{"formula": "Li2Ag2TiS4", "sg": "C222", "xc": "r2SCAN", "calculated density [g cm⁻³]": 3.061, "nearest-neighbor distance averaged over all atoms [Å]": 2.380, "unit cell dimension a [Å]": 5.912, "cell parameter along the b axis [Å]": 12.47, "cell parameter along the c axis [Å]": 5.971, "average nearest-neighbor distance at the 18-coordinate Li site [Å]": 3.665}
{"formula": "In3GaP2Sb2", "sg": "C2/m", "xc": "r2SCAN", "calculated density [g cm⁻³]": 6.391, "nearest-neighbor distance averaged over all atoms [Å]": 2.737, "unit cell dimension a [Å]": 13.65, "cell parameter along the b axis [Å]": 3.911, "cell parameter along the c axis [Å]": 7.206, "lattice angle β of the conventional cell [°]": 103.5}
{"formula": "W2TaVC2", "sg": "Cm", "xc": "PBEsol", "calculated density [g cm⁻³]": 14.05, "nearest-neighbor distance averaged over all atoms [Å]": 2.074, "unit cell dimension a [Å]": 9.776, "cell parameter along the b axis [Å]": 2.978, "cell parameter along the c axis [Å]": 5.146, "lattice angle β of the conventional cell [°]": 100.4}
{"formula": "WCu2Al", "sg": "P4mm", "xc": "r2SCAN", "calculated density [g cm⁻³]": 10.61, "nearest-neighbor distance averaged over all atoms [Å]": 2.542, "unit cell dimension a [Å]": 2.753, "cell parameter along the c axis [Å]": 6.979, "average nearest-neighbor distance at the 12-coordinate W site [Å]": 2.733}
{"formula": "Cd₅BeS₄Se₂", "sg": "Pmm2, No. 25", "xc": "r2SCAN", "calculated density [g cm⁻³]": 4.873, "nearest-neighbor distance averaged over all atoms [Å]": 2.437, "unit cell dimension a [Å]": 4.049, "cell parameter along the b axis [Å]": 12.38, "cell parameter along the c axis [Å]": 5.828, "average nearest-neighbor distance at the 4-coordinate Be site [Å]": 2.265}
{"formula": "As₂Se₃", "sg": "Pnma, No. 62", "xc": "rVV10", "calculated density [g cm⁻³]": 4.982, "nearest-neighbor distance averaged over all atoms [Å]": 2.504, "unit cell dimension a [Å]": 12.15, "cell parameter along the b axis [Å]": 3.818, "cell parameter along the c axis [Å]": 11.12, "mean first-shell distance ⟨R⟩ for the Se site [Å]": 2.578, "experimental value": "As2Se3 (amorphous, glass): density = 4.69 g/cm³"}
{"formula": "CdS", "sg": "P3₁21, No. 152", "xc": "PBEsol", "calculated density [g cm⁻³]": 5.459, "cell parameter along the c axis [Å]": 9.436, "average nearest-neighbor distance at the 4-coordinate S site [Å]": 2.551, "experimental value": "CdS (P63mc): density = 4.87 g/cm³"}
{"formula": "CuBrCl", "sg": "P21/m", "xc": "rVV10", "calculated density [g cm⁻³]": 4.179, "nearest-neighbor distance averaged over all atoms [Å]": 2.355, "unit cell dimension a [Å]": 6.656, "cell parameter along the b axis [Å]": 3.423, "cell parameter along the c axis [Å]": 6.985, "lattice angle β of the conventional cell [°]": 116.7}
{"formula": "Pt2SeS", "sg": "Fmmm", "xc": "r2SCAN", "calculated density [g cm⁻³]": 10.33, "nearest-neighbor distance averaged over all atoms [Å]": 2.365, "unit cell dimension a [Å]": 7.161, "cell parameter along the b axis [Å]": 7.165, "cell parameter along the c axis [Å]": 12.57, "avg. distance from S to its 4 NNs [Å]": 2.355}
{"formula": "CdHgZn2Te2Se2", "sg": "P2", "xc": "HSE06", "calculated density [g cm⁻³]": 6.138, "nearest-neighbor distance averaged over all atoms [Å]": 2.594, "unit cell dimension a [Å]": 6.127, "cell parameter along the b axis [Å]": 6.104, "cell parameter along the c axis [Å]": 6.199, "lattice angle β of the conventional cell [°]": 90.11}
{"formula": "Ce₂N₂S", "sg": "P3̄m1, No. 164", "xc": "HSE06", "calculated density [g cm⁻³]": 6.516, "nearest-neighbor distance averaged over all atoms [Å]": 2.398, "unit cell dimension a [Å]": 3.870, "cell parameter along the c axis [Å]": 6.686, "average nearest-neighbor distance at the 12-coordinate S site [Å]": 3.152}
{"formula": "CsRbAsBr₅", "sg": "Imm2, No. 44", "xc": "r2SCAN", "calculated density [g cm⁻³]": 3.716, "nearest-neighbor distance averaged over all atoms [Å]": 2.855, "unit cell dimension a [Å]": 7.974, "cell parameter along the b axis [Å]": 8.026, "cell parameter along the c axis [Å]": 9.673, "avg. distance from Cs to its 10 NNs [Å]": 3.783}